GeSi$_{2}$N$_{4}$ (Cc) | HSE06@PBE | theoretical maximum gap around the Fermi energy: 4.725 eV | theoretical HOMO-LUMO gap: 4.725 eV